Calculated properties

Formula & Symmetry & Functional & Remark & Theoretical band gap [eV] \\
\hline
CaSc2FeO6 & R-3 & r2SCAN meta-GGA & doubtful & 0.68 \\